Simulation summary

* CdCl2 in R-3m, 2D sheet, 1 ML: DFT (r2SCAN) electron affinity 3.68 eV
* Cs5AuAs2(11-20) surface in R-3m, 15.3 Å thick: DFT (r2SCAN) electron affinity 1.48 eV
* CdZn4S2Te3 in Cm, (010) surface, 6.2 Å film: DFT (PBEsol) electron affinity 3.72 eV
* NiS2, 2D sheet: HISS+SOC electron affinity 3.63 eV
* 6H-PbI2 in P3m1, 2D sheet, layer count 3: DFT-LDA electron affinity 4.29 eV
* TlCdSb(010) surface in Pnma, 4.9 Å thick: DFT (r2SCAN) electron affinity 3.47 eV
* BaN6(010) surface in P21/m, 10.8 Å thick: DFT (PBEsol) electron affinity 1.50 eV
* HgGa4Sb4Te(11-20) surface in R3m, 8.7 Å thick: hybrid DFT (HSE06) electron affinity 3.86 eV
* HfSnSSe3 in Pm, 2D sheet, layer count 3: HSE06+D3(BJ) electron affinity 6.07 eV
* NaLaSe2(11-20) surface in R-3m, 13.0 Å thick: hybrid DFT (HSE06) electron affinity 2.36 eV
* BaAg2SiSe2Te2 in Fmm2, (110) surface, 3.6 Å film: PBEsol+SOC electron affinity 3.54 eV
* CdHg4ZnS6(010) surface in Cm, 18.4 Å thick: DFT (r2SCAN) electron affinity 5.13 eV
* NaSnBr3, 2D sheet: DFT (PBEsol) electron affinity 4.03 eV
* VF3(001) surface in Pnma, 7.8 Å thick: hybrid DFT (HSE06) (remark: doubtful: the result may owe much to the strain of another method's geometry) electron affinity 7.36 eV
* BaSeS in Cmcm, 2D sheet, 1 ML: rVV10 electron affinity 3.43 eV
* CsScCdCl6(11-20) surface in P312, 10.0 Å thick: MS-PBEl electron affinity 3.62 eV